According to PBEsol, orthorhombic Ti$_2$Pd$_3$NiGe$_3$ [Amm2, orthorhombic] (-1.5% biaxial strain in the (001) plane) has a density of states within about 0.2 eV of the Fermi energy of 0.934 states/eV per atom, an E$_{strained}$ − E$_{unstrained}$ of 5.634 meV atom⁻¹ and a mean in-plane stress (negative in compression) of -3.791 GPa.
At the rev-vdW-DF2 level, Mo3C2 [Cmcm] shows a density of states within about 0.2 eV of the Fermi energy of 0.419 states/eV per atom.